When Sr2RuCuN in P4/mmm is calculated with DFT (r2SCAN), the density of states at the Fermi energy is 0.36 per eV per atom.

When GaV2Cl6 in C2/m is calculated with r²SCAN+U+rVV10, the density-of-states mass m_d* for holes is 8.0 m0, the effective density of states in the valence band at 300 K is 5.7e+20 cm⁻³ and the ΔE to next VB (same spin) is 0.39 eV.

We ran DFT (r2SCAN) on CaMgAg2Ga2 in P-3m1 and found that its worst-axis resistivity scaling figure of merit ρ_0 × λ is 25.6 ×10⁻¹⁶ Ω m².

We ran DFT (r2SCAN) on Ta2RhPt in I4/mmm and found that its Im ε_inter at ħω = 3 eV is 16 and its Im ε_inter at ħω = 5 eV is 13.

When GaC4N2H4I3 in P-1 is calculated with r²SCAN + spin-orbit coupling, the magnitude of the valence-band spin splitting is 0.00 meV, the linear spin-splitting coefficient for holes is 0.00 eV Å, the spin-orbit-induced spin splitting in the conduction band is 0.00 meV and the linear spin-splitting coefficient of the conduction band is 0.00 eV Å.

We ran DFT (r2SCAN) on MnRhAs6 in C2/m and found that its Rh–As nearest-neighbor distance is 2.46 Å and its Mn–As nearest-neighbor distance is 2.47 Å.

We ran DFT (r2SCAN) on Y3ZrPd12 in P4/mmm and found that its real dielectric function ε_1(633 nm) is 24 and its imaginary part of the dielectric function at 633 nm is 23.

We ran r²SCAN+rVV10 on Eu2PI in R-3m and found that its Eu 5d PDOS per atom integrated over occupied states is 1.5, its Eu 4f PDOS per atom integrated over occupied states is 6.9, its normalized first moment of the occupied Eu 4f projected density of states about E_F is -0.25 eV, its P 3p PDOS per atom integrated over occupied states is 3.9, its normalized first moment of the occupied P 3p projected density of states about E_F is -2.25 eV and its I 5p PDOS per atom integrated over occupied states is 5.2.

We ran DFT (r2SCAN) on Sc2HfIr in Cmcm and found that its Im ε_inter at ħω = 3 eV is 10 and its Im ε_inter at ħω = 5 eV is 8.7.

We ran DFT (r2SCAN) on Ca2Ga3Al2 in C2/m and found that its small-sphere absorption in water over the 400–700 nm range is 11 μm²/μm³ and its small-sphere absorption in water over the 700–1350 nm range is 4.0 μm²/μm³.

We ran DFT (r2SCAN) on Mn3Al2Ge in Cmmm and found that its net spin moment is 0.00 μ_B/atom.

We ran DFT (r2SCAN) on RbCoNp2S4 in Cmcm and found that its PDOS(E_F) of cobalt 3d orbitals per eV per atom of Co is 0.70, its PDOS(E_F) of neptunium 6d orbitals per eV per atom of Np is 0.14, its PDOS(E_F) of neptunium 5f orbitals per eV per atom of Np is 0.19 and its PDOS(E_F) of sulfur 3p orbitals per eV per atom of S is 0.047.

We ran hybrid DFT (HSE06) on YUSi2O8 in I-4m2 and found that its calculated bandgap is 3.17 eV.

We ran DFT (r2SCAN) on MgW2Rh9 in P4/mmm and found that its EFG V_zz (Mg) is 0.54 ×10²¹ V/m², its asymmetry parameter of the electric field gradient at Mg is 0.00, its Mg quadrupolar coupling magnitude is 2.61 MHz, its max. NQR freq. (Mg) is 0.783 MHz, its EFG V_zz (W) is 0.47 ×10²¹ V/m² and its asymmetry parameter of the electric field gradient at W is 0.00.

When Rb2CmTe3O12 in C2/m is calculated with r²SCAN shifted to the HSE06 gap, the RI (long-wavelength limit) is 1.92, the ε_∞ is 3.69, the n at 589 nm is 2.06, the zero-frequency electronic birefringence Δn(0) is 0.145, the double refraction for 589 nm light is 0.331 and the threshold energy for direct absorption of 1 per micrometer is 1.69 eV.

When LaRhAl in Pnma is calculated with DFT (r2SCAN), the E_f is -0.85 eV atom⁻¹.